DFT results

Crystal, System, Method, Remark, Preferred charge state for a Fermi level at the valence band top of amorphous In₂O₃ [e], "Equilibrium defect charge in the n-type limit, E_F = E_C of amorphous In₂O₃ [e]"
Mg on In's site near the interface of amorphous HfO2 on amorphous In2O3, 3.0 Å into the amorphous In2O3 from interface 1, DFT (r2SCAN), one site in one model; shallow levels aren't counted; includes a wider rearrangement of the stack, 1, -1